{"formula": "tellurium dioxide", "sg": "P4_2/mbc", "measured": "TeO2 (P41212): formation enthalpy = -322.6 kJ/mol, or -1.115 eV/atom (298 K)", "xc": "hybrid DFT (HSE06)", "heat of formation [eV per atom]": -0.9}
{"formula": "Ra2TiMoO6", "sg": "I4/mmm", "xc": "r2SCAN+U", "heat of formation [eV per atom]": -2.9}
{"formula": "Cs2FeVO5", "sg": "Imma", "xc": "DFT (r2SCAN)", "heat of formation [eV per atom]": -2.2}
{"formula": "AgNbO3", "sg": "R3c", "xc": "r2SCANh", "heat of formation [eV per atom]": -2.1}
{"formula": "vacancy-ordered double perovskite cesium tellurium bromide", "xc": "DFT (r2SCAN)", "heat of formation [eV per atom]": -1.2}
{"formula": "cesium tin bromide", "sg": "Pbam", "xc": "r2SCAN+rVV10", "heat of formation [eV per atom]": -1.3}
{"formula": "Ba2OS", "sg": "R-3m", "xc": "r2SCAN+rVV10", "heat of formation [eV per atom]": -2.6}
{"formula": "NiCrF6", "sg": "Fm-3m", "xc": "r2SCAN+U", "heat of formation [eV per atom]": -2.5}